Calculated properties

- NaSr2IrO6 in P21/c: r2SCAN shifted to the HSE06 gap refractive index at 61° from [001] at a wavelength of 589 nm 1.57, refractive index n along [010] at λ = 589 nm 1.60, n (λ = 589 nm, E at 26° to a) 2.95
- Zr2IrGa3 in Cm: r2SCAN formation energy from the elements -0.73 eV atom⁻¹